Calculated properties

Task: estimate the rev-vdW-DF2 result for Mo(111) bearing a layer of Mo adatoms (1.2 nm² cell) (remark: not checked against measurements; lies above a mixture of thinner and denser layers in rev-vdW-DF2).
Answer: average formation energy per adsorbate with respect to solid Mo, 3.3 adsorbates/nm² 0.14 eV, average formation energy per adsorbate with respect to solid Mo, 7.5 adsorbates/nm² 0.05 eV, average formation energy per adsorbate with respect to solid Mo, 9.2 adsorbates/nm² 0.13 eV, average formation energy per adsorbate with respect to solid Mo, 11.6 adsorbates/nm² 0.03 eV and average formation energy per adsorbate with respect to solid Mo, 13.3 adsorbates/nm² 0.05 eV

Task: estimate the RPBE//rev-vdW-DF2 result for the (10-11) face of ruthenium bearing a layer of surface-bound Me-amd (1.59 nm² cell, Me-amd: N,N'-dimethylacetamidinate) (remark: not checked against measurements; at best metastable in rev-vdW-DF2; a forced packing, past saturation).
Answer: adlayer energy of formation normalized per adsorbate, 5.0 adsorbates per nm², reference gases CH4, NH3 and H2 7.51 eV